When Ga3Al2O6(AsO4) (C2/m) is calculated with G0W0 with spin-orbit coupling, the calculated band gap is 6.1 eV.

When Sr4SiTeSe (Cc) is calculated with HSE06, the calculated band gap is 1.5 eV.

We ran r2SCAN on rock-salt LaP (Fm-3m) and found that its calculated band gap is 0.1 eV.

When KAc3GeTe3 (P21/m) is calculated with HSE06, the calculated band gap is 0.5 eV.

We ran HSE06 on Ca2RuCl6 (C2/m) and found that its calculated band gap is 3.5 eV.

We ran r2SCAN on Sn4Ni5Zr4 (P-43m) and found that its calculated band gap is 0.0 eV.

We ran r2SCAN on ordered Sn0.5Ge0.5Te (P21/c) and found that its calculated band gap is 0.6 eV.

We ran HSE06 on TaCuAgRbS4 (Ama2) and found that its calculated band gap is 3.0 eV.